First-principles data

Formula	Symmetry	System	Functional	Remark	Result
wurtzite GaN	-	substitutional Fe on the Ga site neighboring substitutional B on the Ga site (Fe_Ga–B_Ga), charge +1, spin 3, about C1 symmetry, nucleus: N with 3 Ga at 1.93 Å, 3.83 Å from the atom with the most spin	r2SCAN on HSE06 geometries	a state with opposed spins is lower; not HSE06's ground state; in a test radical the isotropic part was over 25% off the all-electron value	isotropic ¹⁴N hfcc 9.22 MHz; axial part b of the ¹⁴N hyperfine interaction (A∥ = a_iso + 2b) 6.05 MHz
c-BN	-	interstitial H neighboring substitutional Si on the B site (H_i–Si_B), charge +1, spin 1/2, about C3v symmetry, nucleus: N with 4 B at 1.56 to 1.60 Å and 1 H at 1.79 Å, 1.79 Å from the atom with the most spin, mean of 3 alike	DD-PBE0 on HSE06 geometries	this charge is never the stable one	isotropic ¹⁴N hfcc 18.2 MHz; axial part b of the ¹⁴N hyperfine interaction (A∥ = a_iso + 2b) 3.33 MHz; C_Q(¹⁴N) -0.41 MHz; site spin magnetisation (Voronoi-cell integration) 0.054 electrons
wurtzite AlN	P63mc	Tc on Al's site, charge +2, spin 1, about C3v symmetry, nucleus: N with 1 Tc at 1.89 Å and 3 Al at 1.95 to 1.97 Å, 1.89 Å from the atom with the most spin, mean of 3 alike	DD-PBE0 on HSE06 geometries	-	isotropic ¹⁴N hfcc -1.12 MHz; axial part b of the ¹⁴N hyperfine interaction (A∥ = a_iso + 2b) -1.73 MHz; C_Q(¹⁴N) 1.29 MHz; site spin magnetisation (Voronoi-cell integration) 0.085 electrons
sinoite (Si2N2O)	-	substitutional P on the Si site neighboring substitutional F on the O site (P_Si–F_O), charge +1, spin 1/2, about C1 symmetry, nucleus: N with 1 P at 1.64 Å and 2 Si at 1.76 to 1.78 Å, 1.64 Å from the atom with the most spin	r2SCAN on HSE06 geometries	in a test radical the isotropic part was over 25% off the all-electron value	isotropic ¹⁴N hfcc 18.4 MHz; axial part b of the ¹⁴N hyperfine interaction (A∥ = a_iso + 2b) 7.95 MHz
β-Si3N4	-	substitutional Rh on the Si site (Rh_Si), charge 0, spin 1/2, about Cs symmetry, nucleus: N with 2 Si at 1.69 to 1.71 Å and 1 Rh at 1.95 Å, 1.95 Å from the atom with the most spin, mean of 2 alike	PBEsol on HSE06 geometries	-	isotropic ¹⁴N hfcc 5.68 MHz; axial part b of the ¹⁴N hyperfine interaction (A∥ = a_iso + 2b) 4.90 MHz; C_Q(¹⁴N) -2.49 MHz; site spin magnetisation (Voronoi-cell integration) 0.091 electrons
theta-Al2O3	C2/m	N on O's site next to a vacancy of Al, charge +1, spin 1/2, on the Al site with 4 O at a mean 1.77 Å and the O site with 3 Al at a mean 1.83 Å, about C1 symmetry, nucleus: N with 1 O at 1.20 Å, part of the defect and with the most spin	DD-PBE0 on HSE06 geometries	-	isotropic ¹⁴N hfcc 21.0 MHz; axial part b of the ¹⁴N hyperfine interaction (A∥ = a_iso + 2b) 45.6 MHz; C_Q(¹⁴N) 7.26 MHz; site spin magnetisation (Voronoi-cell integration) 0.742 electrons
cubic Y2O3	Ia-3	Ca on Y's site next to N on O's site, charge -1, spin 1/2, on the Y site with 6 O at a mean 2.28 Å, about C1 symmetry, nucleus: N with 3 Y at 2.27 to 2.34 Å and 1 Ca at 2.51 Å, part of the defect and with the most spin	hybrid DFT (HSE06)	-	isotropic ¹⁴N hfcc 12.1 MHz; axial part b of the ¹⁴N hyperfine interaction (A∥ = a_iso + 2b) 36.2 MHz; C_Q(¹⁴N) 6.55 MHz; EFG asymmetry parameter η 0.17; site spin magnetisation (Voronoi-cell integration) 0.879 electrons; integrated s spin density inside the atomic PAW sphere 0.015 electrons